DFT results

Q: What does PBEsol give for Hf1 O8 Si1 Sn2 in I-4m2 (remark: doubtful)?
A: The double refraction (n_e − n_o) is 0.096.

Q: What does PBEsol give for Ca1 Mo2 O8 Sr1 in I-4?
A: The double refraction (n_e − n_o) is 0.010.